Within r²SCAN+rVV10, Hg24Cd7TiSe32 (mercury cadmium titanium selenide) (Cm) is found to have an E_form of -0.35 eV per atom.
Within r²SCAN+U, NiAsO3 (R-3) is found to have an E_form of -1.04 eV per atom.
Within r²SCANh, In2AsP (P-4m2) is found to have an E_form of -0.41 eV per atom.
Within DFT-r2SCAN, intermetallic MnPt4Zn3 (I4/mmm) is found to have an E_form of -0.66 eV per atom.
CsTi4S8 (cesium titanium sulfide) (R-3m) was studied in DFT-r2SCAN, where its E_form equals -1.61 eV per atom.
Mn31NbN32 (I4/mmm) was studied in DFT-r2SCAN, where its E_form equals -0.60 eV per atom.
YAl7N8 (Cm) was studied in DFT-r2SCAN, where its E_form equals -1.53 eV per atom.
Within DFT-r2SCAN, intermetallic TiOsCu (P6_3/mmc) is found to have an E_form of -0.30 eV per atom.
Within r²SCAN+rVV10, rhombohedral In2ZnS4 (R3m) is found to have an E_form of -0.76 eV per atom.
Within DFT-r2SCAN, hexagonal close-packed Ba is found to have an E_form of 0.03 eV per atom.
ordered Hf0.5Ti0.5Ge2 (Amm2) was studied in DFT-r2SCAN, where its E_form equals -0.44 eV per atom.
Ba2InSbTe5 (Pnma) was studied in DFT-r2SCAN, where its E_form equals -1.13 eV per atom.
Y4Te2Se (R-3m) was studied in DFT-r2SCAN, where its E_form equals -1.43 eV per atom.
Within DFT-HSE06, Zn8Ge8Sb15As (C2) is found to have an E_form of -0.07 eV per atom.
Within DFT-PBEsol, Pt7Ge (Fm-3m) is found to have an E_form of -0.15 eV per atom.
Within DFT-HSE06, CdAsP (Pna2_1) is found to have an E_form of -0.14 eV per atom.